Calculated properties

Na₅SbS₄Cl₂ (Amm2) by r2SCAN+rVV10 shifted to the HSE06 gap -> n(0) 1.86, electronic contribution to the dielectric constant 3.47, refractive index at a wavelength of 589 nm 1.93, optical birefringence (λ → ∞) 0.038, birefringence at 589 nm 0.048, νd 18
RePO₅ (C2/c) by r2SCAN shifted to the HSE06 gap -> n(0) 2.98, electronic contribution to the dielectric constant 8.88, refractive index at a wavelength of 589 nm 3.43, optical birefringence (λ → ∞) 0.873, birefringence at 589 nm 2.022, direct optical absorption onset E_onset at 1 μm⁻¹ 1.14 eV
CsTl₂In₃Br₆ (C2/m) by r2SCAN+rVV10 shifted to the HSE06 gap -> n(0) 2.34, electronic contribution to the dielectric constant 5.47, refractive index at a wavelength of 589 nm 2.54, optical birefringence (λ → ∞) 0.068, birefringence at 589 nm 0.101, direct optical absorption onset E_onset at 1 μm⁻¹ 2.60 eV
RbSrI2Cl (P4/mmm) by r2SCAN+rVV10 shifted to the HSE06 gap -> n(0) 1.72, electronic contribution to the dielectric constant 2.95, refractive index at a wavelength of 589 nm 1.75, optical birefringence (λ → ∞) 0.041, birefringence at 589 nm 0.048, νd 27
BaRhRuO6 (P312) by r2SCAN shifted to the HSE06 gap -> n(0) 3.30, electronic contribution to the dielectric constant 10.9, refractive index at a wavelength of 589 nm 1.57, optical birefringence (λ → ∞) 1.301, birefringence at 589 nm 0.385, direct optical absorption onset E_onset at 1 μm⁻¹ 1.24 eV
C₆H₅Cl₂NaO₄S (P2₁/c) by r2SCAN+rVV10 shifted to the HSE06 gap -> n(0) 1.72, electronic contribution to the dielectric constant 2.95, refractive index at a wavelength of 589 nm 1.76, optical birefringence (λ → ∞) 0.202, birefringence at 589 nm 0.226, νd 26
Rb₄U₃O₈(AsO₄)₂ (P2₁/m) by r2SCAN shifted to the HSE06 gap -> n(0) 1.80, electronic contribution to the dielectric constant 3.22, refractive index at a wavelength of 589 nm 1.83, optical birefringence (λ → ∞) 0.057, birefringence at 589 nm 0.039, νd 27
SrLaAgS₃ (C2/m) by r2SCAN+rVV10 shifted to the HSE06 gap -> n(0) 2.43, electronic contribution to the dielectric constant 5.90, refractive index at a wavelength of 589 nm 2.62, optical birefringence (λ → ∞) 0.032, birefringence at 589 nm 0.105, direct optical absorption onset E_onset at 1 μm⁻¹ 2.39 eV
NaAg2NiCl6 (P1) by r2SCAN+U shifted to the HSE06 gap -> n(0) 3.20, electronic contribution to the dielectric constant 10.2, refractive index at a wavelength of 589 nm 1.81, optical birefringence (λ → ∞) 1.129, birefringence at 589 nm 0.606, direct optical absorption onset E_onset at 1 μm⁻¹ 0.72 eV
Cs₃Tb₃NpS₈ (R3̄m) by r2SCAN+rVV10 shifted to the HSE06 gap -> n(0) 2.06, electronic contribution to the dielectric constant 4.23, refractive index at a wavelength of 589 nm 2.12, optical birefringence (λ → ∞) 0.098, birefringence at 589 nm 0.118, νd 21
BiInSnO₆ (P4₂nm) by r2SCAN shifted to the HSE06 gap -> n(0) 2.17, electronic contribution to the dielectric constant 4.69, refractive index at a wavelength of 589 nm 2.41, optical birefringence (λ → ∞) 0.060, birefringence at 589 nm 0.125, direct optical absorption onset E_onset at 1 μm⁻¹ 2.03 eV
Na₅CuO₂Se (P4/mmm) by r2SCAN shifted to the HSE06 gap -> n(0) 1.79, electronic contribution to the dielectric constant 3.22, refractive index at a wavelength of 589 nm 1.86, optical birefringence (λ → ∞) 0.017, birefringence at 589 nm 0.013, νd 15
SrMgZn₂F₈ (Cmmm) by r2SCAN shifted to the HSE06 gap -> n(0) 1.45, electronic contribution to the dielectric constant 2.10, refractive index at a wavelength of 589 nm 1.46, optical birefringence (λ → ∞) 0.029, birefringence at 589 nm 0.030, νd 97
SrLaMnTiO6 (P1) by r2SCAN+U shifted to the HSE06 gap -> n(0) 2.21, electronic contribution to the dielectric constant 4.88, refractive index at a wavelength of 589 nm 2.31, optical birefringence (λ → ∞) 0.033, birefringence at 589 nm 0.041, νd 13
Cs₂RbTiF₆ (P1̄) by r2SCAN+U shifted to the HSE06 gap -> n(0) 1.50, electronic contribution to the dielectric constant 2.25, refractive index at a wavelength of 589 nm 1.51, optical birefringence (λ → ∞) 0.009, birefringence at 589 nm 0.010, νd 79
Pb₂PdO₆ (Pnnm) by r2SCAN shifted to the HSE06 gap -> n(0) 2.57, electronic contribution to the dielectric constant 6.61, refractive index at a wavelength of 589 nm 2.84, optical birefringence (λ → ∞) 0.216, birefringence at 589 nm 0.289, direct optical absorption onset E_onset at 1 μm⁻¹ 2.45 eV
Li₂CaPbCl₆ (R3) by r2SCAN shifted to the HSE06 gap+SOC -> n(0) 1.84, electronic contribution to the dielectric constant 3.39, refractive index at a wavelength of 589 nm 1.89, optical birefringence (λ → ∞) 0.028, birefringence at 589 nm 0.032, νd 25
Ba₃CdPu₂O₉ (P3̄m1) by r2SCAN shifted to the HSE06 gap -> n(0) 2.09, electronic contribution to the dielectric constant 4.36, refractive index at a wavelength of 589 nm 2.15, optical birefringence (λ → ∞) 0.023, birefringence at 589 nm 0.024, νd 23
BPBr₆ (Pnma) by r2SCAN+rVV10 shifted to the HSE06 gap -> n(0) 1.95, electronic contribution to the dielectric constant 3.80, refractive index at a wavelength of 589 nm 2.01, optical birefringence (λ → ∞) 0.122, birefringence at 589 nm 0.130, νd 22
SbAsTe₃ (Pnma) by r2SCAN+rVV10 shifted to the HSE06 gap -> n(0) 5.16, electronic contribution to the dielectric constant 26.6, refractive index at a wavelength of 589 nm 5.46, optical birefringence (λ → ∞) 0.680, birefringence at 589 nm 1.101, direct optical absorption onset E_onset at 1 μm⁻¹ 0.96 eV
ordered Cs₀.₅Li₀.₅CuI₂ (I222) by r2SCAN+rVV10 shifted to the HSE06 gap -> n(0) 1.90, electronic contribution to the dielectric constant 3.61, refractive index at a wavelength of 589 nm 1.96, optical birefringence (λ → ∞) 0.055, birefringence at 589 nm 0.049, νd 21
C24H23NO5S (P1) by r2SCAN+rVV10 shifted to the HSE06 gap -> n(0) 1.78, electronic contribution to the dielectric constant 3.15, refractive index at a wavelength of 589 nm 1.83, optical birefringence (λ → ∞) 0.303, birefringence at 589 nm 0.362, νd 16
Cs₂UTeI₅ (I4mm) by r2SCAN+U shifted to the HSE06 gap -> n(0) 2.25, electronic contribution to the dielectric constant 5.05, refractive index at a wavelength of 589 nm 2.21, optical birefringence (λ → ∞) 0.306, birefringence at 589 nm 0.256, direct optical absorption onset E_onset at 1 μm⁻¹ 1.28 eV
Sr3Si2As4 (C2/c) by r2SCAN+rVV10 shifted to the HSE06 gap -> n(0) 2.93, electronic contribution to the dielectric constant 8.59, refractive index at a wavelength of 589 nm 3.60, optical birefringence (λ → ∞) 0.227, birefringence at 589 nm 0.383, direct optical absorption onset E_onset at 1 μm⁻¹ 1.89 eV
Sr₅GeSb₂ (Pnma) by r2SCAN+rVV10 shifted to the HSE06 gap -> n(0) 3.24, electronic contribution to the dielectric constant 10.5, refractive index at a wavelength of 589 nm 3.89, optical birefringence (λ → ∞) 0.149, birefringence at 589 nm 0.540, direct optical absorption onset E_onset at 1 μm⁻¹ 1.06 eV
Na3CdSbSe4 (P21/c) by r2SCAN+rVV10 shifted to the HSE06 gap -> n(0) 2.47, electronic contribution to the dielectric constant 6.10, refractive index at a wavelength of 589 nm 2.72, optical birefringence (λ → ∞) 0.208, birefringence at 589 nm 0.310, νd 6.1
TlErCdCl6 (P-31c) by r2SCAN+rVV10 shifted to the HSE06 gap -> n(0) 1.80, electronic contribution to the dielectric constant 3.25, refractive index at a wavelength of 589 nm 1.84, optical birefringence (λ → ∞) 0.006, birefringence at 589 nm 0.006, νd 31
Ge₂SiAs₃ (C2/m) by r2SCAN+rVV10 shifted to the HSE06 gap -> n(0) 3.42, electronic contribution to the dielectric constant 11.7, refractive index at a wavelength of 589 nm 4.05, optical birefringence (λ → ∞) 0.111, birefringence at 589 nm 0.137, direct optical absorption onset E_onset at 1 μm⁻¹ 1.56 eV
NaTi₂V₃O₁₂ (R3̄c) by r2SCAN shifted to the HSE06 gap -> n(0) 2.10, electronic contribution to the dielectric constant 4.41, refractive index at a wavelength of 589 nm 2.20, optical birefringence (λ → ∞) 0.026, birefringence at 589 nm 0.035, νd 15
double perovskite Ba₂MnMoO₆ (Fm3̄m) by r2SCAN+U shifted to the HSE06 gap -> n(0) 2.25, electronic contribution to the dielectric constant 5.08, refractive index at a wavelength of 589 nm 2.37, direct optical absorption onset E_onset at 1 μm⁻¹ 2.66 eV, theoretical absorption onset relative to the band gap 0.28 eV, direct optical absorption onset E_onset at 10 μm⁻¹ 3.92 eV
Li₃BaSr₂BiSb₂ (Amm2) by r2SCAN shifted to the HSE06 gap+SOC -> n(0) 3.02, electronic contribution to the dielectric constant 9.13, refractive index at a wavelength of 589 nm 4.02, optical birefringence (λ → ∞) 0.009, birefringence at 589 nm 0.186, direct optical absorption onset E_onset at 1 μm⁻¹ 1.64 eV
LiGeF3 (R-3) by r2SCAN+rVV10 shifted to the HSE06 gap -> n(0) 1.61, electronic contribution to the dielectric constant 2.58, refractive index at a wavelength of 589 nm 1.64, optical birefringence (λ → ∞) 0.069, birefringence at 589 nm 0.083, νd 29